formula	symmetry	case	functional	remark	result
VOF2(H2O)3(aq) + F⁻ = VOF3(H2O)⁻ + 2 H2O	-	-	r2SCAN-D4/SMD//B3LYP-D4 with 12 explicit outer waters	the same calculation in ωB97M-V/SMD missed its lab check; the method's mean absolute error on like measurements is 1.9 log units	log10 of the complex formation constant at 25 °C 1.7
rutile tin dioxide	#136	zinc-for-tin substitution (ZnSn)	DD-RSH-CAM	-	nearest-neighbour Zn–O distance, charge state -2 2.11 Å; magnitude of the Zn displacement from its lattice site for defect charge -2 0.01 Å
amorphous InZnO_x (In/Zn = 1/3)	-	In atom (neighbours O at 2.11, 2.14, 2.16, 2.17 and 2.30 Å; nearest metal Zn at 3.02 Å; 2.6 Å from the defect) at an O vacancy (charge +1; the missing O was bonded to 1 In and 3 Zn; nearest metals Zn at 1.9 Å, Zn at 2.0 Å, Zn at 2.4 Å, In at 2.6 Å and Zn at 3.1 Å)	HSE06 on r2SCAN geometries	not checked against measurements; a learned potential made the glass; it may ionize in a larger cell; this method's Ga and In couplings were 30 to 70% too small in two measured radicals; the isotropic part lacks core polarization; this form is never the stable one in HSE06	isotropic hyperfine constant A_iso of ¹¹⁵In 147 MHz; ¹¹⁵In HFCC (smallest-magnitude principal component) 143 MHz; ¹¹⁵In A-tensor principal value (middle by absolute value) 143 MHz; A_max(¹¹⁵In) (hyperfine principal value of largest magnitude) 155 MHz
Mo2N	I41/amd	W migration by the vacancy mechanism, on Mo's site, paired with a vacancy of Mo	optB86b-vdW on r2SCAN geometries	not checked against measurements; the host's order may not be its lowest; the perfect host can distort, which makes this less sure; may not be converged with the cell's size	solute–vacancy binding energy (positive = attractive) -0.24 eV
monoclinic ZrO2	P21/c	Fe on Zr's site, charge +1, spin 5/2, about C1 symmetry, nucleus: O with 1 Fe at 1.97 Å and 3 Zr at 2.21 to 2.36 Å, 1.97 Å from the atom with the most spin	DD-PBE0 on HSE06 geometries	-	¹⁷O isotropic hyperfine coupling constant -2.88 MHz; electron–nuclear dipolar coupling constant T for ¹⁷O (A∥ = A_iso + 2T) 1.41 MHz; quadrupolar coupling constant χ of oxygen-17 -3.99 MHz; Voronoi spin population of the atom 0.009 electrons
interstitial C at the (011) twin grain boundary in C54-phase TiSi2	-	A = 1.13 nm² per solute, unit cell set with c > b > a	PBEsol	not checked against measurements	energy of the solute at its most stable segregation site minus that at an interstitial site in bulk TiSi2 -0.17 eV
Ru substituting for one Si atom at a depth of 5.3 Å in Si-terminated ZrSi2(021)	-	axes c < a < b, Ru relaxes off the site	r2SCAN+rVV10 on rescaled rev-vdW-DF2 geometries	the same calculation in rev-vdW-DF2 missed its lab check on pure metals	energy to replace one silicon atom with ruthenium using the elemental solids as reservoirs 0.96 eV
amorphous HfO2 with 6.7 OH per nm²	-	reaction HfCl4 → HfCl3* + Cl* at a full inhibitor layer of HCOOH (bound by HCOOH + OH* → CHO2* + H2O; 6.7 per nm²), less one molecule per cell,, 1.19 nm² cell, gas at 10 Pa	transition-state theory on ωB97M-V//r2SCAN+rVV10	not checked against measurements; from a constrained structure, not a true saddle; one patch of a glass that a learned potential made; with estimated vibrations	Arrhenius activation energy referenced to the adsorbed state at 250 °C 0.70 eV; base-10 logarithm of the unimolecular rate constant from the adsorbed state in s⁻¹ at 250 °C 6.0; lg(r_f / s⁻¹) per site, reverse reaction excluded, T = 250 °C 4.1
additional N atom in a-Ru50Ta50	-	in one cell, at the highest saddle of the easiest endless path, with nearby atoms Ru 2.02, Ta 2.03, Ru 2.06, Ta 2.12, Ta 2.21, Ta 2.57 Å away	r2SCAN	a learned potential made the glass; no mode is imaginary here, as the unstable one also moves the host	ω_min of the three N vibrational modes in the frozen-host approximation 230 cm^-1; N vibrational frequency (host atoms fixed, middle of three modes) 595 cm^-1; ν_max of the three N modes (host fixed) 679 cm^-1
amorphous In-Ga-Zn oxide (In:Ga:Zn = 1:2:1)	-	H atom (neighbours In at 1.82 Å (which has 5 O), In at 2.00 Å (5 O); nearest O at 2.74 and 2.76 Å) at an O vacancy holding two H (charge 0; as two H on metals; the missing O was bonded to 3 In; nearest metals In at 2.1 Å, In at 2.1 Å, In at 2.1 Å, Ga at 3.2 Å and Zn at 3.7 Å)	HSE06 on r2SCAN geometries	such values missed their lab check, which had only other elements; a learned potential made the glass	²H quadrupole coupling C_Q (eQV_zz/h) 0.041 MHz; electric field gradient asymmetry parameter 0.76
reaction Mo((CH3)3CN)2(N(CH3)2)2* + O* → Mo(CH3C(CH2)(CH3)N)((CH3)3CN)(N(CH3)2)2* + OH* on Mo(111)	-	-	optB88-vdW//rev-vdW-DF2	this method puts whole depositions too far uphill	reaction energy at infinite separation of the adsorbed species 0.33 eV
a-SiO2 with a surface OH coverage of 4.1 per nm²	-	reaction O-H* + SiMe3(NMe2) → O-SiMe3* + HNMe2 (SiMe3(NMe2) = (dimethylamino)trimethylsilane), slab cell with a surface area of 1.45 nm²	optB88-vdW//r2SCAN+rVV10	not checked against measurements; one patch of a glass that a learned potential made; the slab has a lower form	energy change of reaction from isolated reactants to adsorbed products -1.66 eV; ΔE_r for non-interacting reactants going to non-interacting products -0.97 eV; ΔE_r for non-interacting reactants going to non-interacting products, with the surface annealed -1.09 eV; desorption energy of the gaseous by-product 0.69 eV
Zn_6/ML-WSe2 (ML = monolayer)	-	prior to any reaction with the substrate	r2SCAN+rVV10	this method missed its lab check; a larger cell may hold a lower, longer shape	energy of the heaped or upright form less the flat-lying form 0.26 eV
HBr/a-InGaZnO4 (coverage 6.0 nm⁻², clean starting surface)	-	A = 1.16 nm² per surface cell	r2SCAN+rVV10	a rebuilt layer, which a real surface needn't reach; from a provisional projection; one patch of a glass that a learned potential made	mean ICOHP of the intact Zn–O back bonds before modification, for surface Zn bonded to 1 Br of the added atoms -1.99 eV; mean ICOHP per intact Zn–O back bond in the modified surface, surface Zn carrying 1 added Br -1.63 eV
surface reaction SiH2OCH(CH2N(CH3)2)(CH3)(ads) → SiHOCH(CH2N(CH3)2)(CH3)(ads) + H(ads) on δ-Ni2Si(100) (Ni termination, b < a < c setting)	-	-	r2SCAN+rVV10//rev-vdW-DF2	not checked against measurements	reaction energy at infinite separation of the adsorbed species 0.41 eV
bare TiN(100)	-	Zr atom (bonded to 4 N, and to N of the surface) of intact adsorbed Zr(NMe2)4, coverage 0.86 per nm²	PBEsol ΔSCF on r2SCAN+rVV10 geometries	not checked against measurements; less sure for a transition metal in a compound	core-level Zr 3d5/2 binding-energy shift (relative to Zr bonded to 4 N in gaseous Zr(NMe2)4, after adding the adsorbate-free surface's work function) -1.78 eV
CHCCHC* → 2 CHC* on O-precovered Ru(0001) (3.9 O/nm²)	-	lateral cell area: 1.02 nm²	RPBE//rev-vdW-DF2	the layer rearranges into a higher form than its reference, and a lower one may exist	forward activation barrier from the adsorbed reactant 1.59 eV; reverse barrier height, E_b,rev, from products at infinite separation on the surface 1.07 eV; TS energy shift, covered minus clean surface, gas-referenced 1.13 eV
clean Si(001)-(2×1) surface with Ge as the topmost atomic layer	-	neutral In atom on Si's site, lateral cell area of 2.36 nm²	r2SCAN+rVV10	this method missed its lab check; may include the trapping of the dopant's carrier	ΔE_seg (L9 → L2), <0 favourable -0.89 eV; third-layer segregation energy between the dimer rows, referenced to the ninth layer, negative if favourable -0.47 eV; ΔE(9→3) under a dimer row, negative when favorable -0.83 eV; ΔE(9→4) between dimer rows, negative when favorable -0.36 eV; E(layer 6) − E(layer 9) -0.08 eV
Ga2O3 with an amorphous structure	-	Ga atom (bonded to 4 O; 3.86 Å from the defect) at an O vacancy holding one H (charge +1; as H on metal; the missing O was bonded to 3 Ga; nearest metals Ga at 1.8 Å, Ga at 2.0 Å, Ga at 2.3 Å, Ga at 3.1 Å and Ga at 3.2 Å)	HSE06 on r2SCAN geometries	such values missed their lab check; a learned potential made the glass	⁷¹Ga NMR quadrupolar coupling parameter C_Q 6.3 MHz
an isolated pair of neutral Co and Tc atoms	-	lowest electronic state found, relative to the separate atoms	scalar-relativistic ωB97M-V	not checked against measurements	pair interaction energy at an interatomic distance of 0.25 Å 11726.7 eV; pair interaction energy at an interatomic distance of 0.3 Å 7526.2 eV; pair interaction energy at an interatomic distance of 0.35 Å 5045.6 eV; pair interaction energy at an interatomic distance of 0.4 Å 3509.3 eV; pair interaction energy at an interatomic distance of 0.45 Å 2499.4 eV; pair interaction energy at an interatomic distance of 0.5 Å 1829.3 eV
amorphous SiO2 (OH/Si = 1/6, modeled as Si36O75H6)	-	one Xe atom, passing through the bottleneck of one cell (ring of 10 Si and 10 O), centred 1.85 Å from the nearest atom of the undeformed glass, tightest contact Xe to H at 2.86 Å	r2SCAN+rVV10	the glass is a bond-switching model	hop length d over the migration barrier 5.7 Å; greatest start-to-end displacement of an atom of the glass matrix in the activated hop 1.3 Å; migration energy E_m for that individual jump from its shallower side, computed with coarser settings 1.18 eV; hopping barrier for that one jump from its deeper minimum, using coarser settings 2.27 eV
O vacancy near the amorphous Al2O3/amorphous InGa3Zn2O8 interface	-	5.2 Å into the amorphous Al2O3 from interface 1, total charge +2, reaction: H in the O vacancy + H on a nearby anion → the vacancy + H2	HSE06	one path at one site in one model; the H2 is bound to the site; the reactants have a lower arrangement; the products have a lower arrangement; not checked against measurements	reaction energy 1.05 eV
gas-phase dissociative electron attachment e⁻ + MgCpBr → MgCp + Br⁻	-	-	CCSD(T)//ωB97X-D3(BJ)	not checked against measurements	reaction threshold energy from thermochemistry at 0 K 1.00 eV
a-In–Ga–Zn–O with cation ratio In:Ga:Zn = 4:2:3	-	O atom (bonded to 2 In and 2 Zn at 1.98 to 2.25 Å), quenched structure 6, no defects	HSE06 on r2SCAN geometries	such values missed their lab check; a learned potential made the glass	¹⁷O quadrupole coupling constant (C_Q) 2.66 MHz